Calculated properties

BBr₃(ads) on Mo(111) by r2SCAN+rVV10//rev-vdW-DF2 (remark: the same calculation in rev-vdW-DF2 missed its lab check on binding energies; some starts fell apart, so it may be short-lived) => Gibbs adsorption energy within the harmonic approximation at 200 °C and 10 Pa -2.15 eV, Gibbs adsorption energy within the harmonic approximation at 300 °C and 10 Pa -1.90 eV, Gibbs adsorption energy within the harmonic approximation at 400 °C and 10 Pa -1.65 eV